Calculated properties

rhombohedral GaCu2CoSc4 (R-3m, no. 166), -1.2% biaxial strain in the (10-10) plane by DFT (r2SCAN) => computed bandgap 0.0 eV
orthorhombic AlB3N3P (Amm2, no. 38) by SevenNet-0 (machine-learned potential) => compression modulus 127 GPa
rhombohedral Mo6US8 (R-3, no. 148), +3% biaxial strain in the (10-10) plane by PBEsol+D3(BJ)-ATM => magnetic moment 0.1 μ_B/atom
tetragonal MoW3O12 (I4mm, no. 107), +1% biaxial strain in the (110) plane by DFT (r2SCAN) => computed direct gap Eg,dir 0.675 eV
orthorhombic Ti2LaKO6 (Amm2, no. 38) by DFT-PBEsol (remark: doubtful) => me* 0.60 m₀
LiAs3O8 (C2/m), +3% biaxial strain in the (001) plane, other dimensions held by DFT (r2SCAN) (remark: doubtful: two programs disagree under PBEsol) => strain energy per atom 16.18 meV/atom
K2ZrCu2S4 (C2/m) by SG4 (remark: doubtful: it includes the strain energy of another functional's geometry) => formation enthalpy -1.1 eV per atom
half-Heusler SnPtMg by DFT-PBEsol => elastic stiffness constant C44 35.40 GPa, Voigt-Reuss-Hill Poisson ratio ν_VRH 0.347, longitudinal sound speed in the polycrystalline material 4.021 km s⁻¹, polycrystalline transverse sound velocity 1.946 km s⁻¹, Debye temperature from elastic constants 237.3 K
orthorhombic HfScNO2 (I212121, no. 24) by sX-LDA => me* 0.55 m₀
tetragonal Cu3Ag2Co2 (I4mm, no. 107) by PET-OMat-S (machine-learned potential) (remark: without LO-TO splitting) => highest phonon wavenumber at q = 0 (without LO–TO splitting) 245 cm-1
orthorhombic HfCdCu2Se4 (Ama2, no. 40) by DFT-PBEsol => formation enthalpy -0.5 eV per atom
triclinic ZrIn4Te4 (P-1, no. 2) by hybrid DFT (HSE06) => computed bandgap 0.0 eV
monoclinic Sb2Te3 (diantimony tritelluride) (P21/m, no. 11) by r2SCAN+D3(BJ) => hole effective mass (harmonic mean over directions) 0.459 m₀, optical transition energy (median) 1.603 eV [expt.: Sb2Te3 (trigonal, R-3m): hole mass 0.34 m_e (density-of-states)]
Hf3TiO8 (Cmmm) by DFT-PBEsol => formation enthalpy -3.3 eV per atom
orthorhombic Cr2IrPO8 (Cmmm, no. 65) by MACE-MPA-0 (machine-learned potential) => volume per atom 10 A^3/atom
Pb3Ge2Sn (I-4m2) by DFT-PBEsol => electronic DOS in a window of about ±0.2 eV centered on the Fermi energy 0.261 states/eV per atom